G0W0 from r²SCAN gives phenakite-type BeP₂N₄ an electron energy at the onset of rapid impact ionization from G0W0 of 10.73 eV, a theoretical G0W0 band gap used for the impact ionization rates of 6.42 eV, a hole energy at the onset of rapid impact ionization from G₀W₀ of 10.3 eV and a G0W0 electron lifetime at 15 eV above the CBM of 2.04 fs.

G0W0 from r²SCAN gives InAlSb2 (P-4m2) an electron energy at the onset of rapid impact ionization from G0W0 of 4.58 eV, a theoretical G0W0 band gap used for the impact ionization rates of 1.32 eV, a hole energy at the onset of rapid impact ionization from G₀W₀ of 4.5 eV and a G0W0 electron lifetime at 15 eV above the CBM of 0.44 fs.